| Compound | Space group | Case | Functional | Remark | Result |
|---|---|---|---|---|---|
| ZrSi3O8 | P3m1 | - | MACE-MPA-0+D3(BJ) (machine-learned potential) | - | mean atomic volume 20.1 Å³/atom |
| chromium oxybromide (CrOBr) | - | 2D sheet, biaxially strained in plane by -1.5% | PBEsol | - | net magnetic moment μ 1.00 μB per atom |
| trigonal TaNb3S8 | P3m1 | at the lattice parameters of TaNb3Se8 | PBE | doubtful | density of states within about 0.4 eV of the Fermi energy 0.705 states/eV per atom |
| orthorhombic H2MnFeO4 | Pmc21 | -0.5% [010] uniaxial strain | r2SCAN | - | net magnetic moment μ 0.12 μB per atom |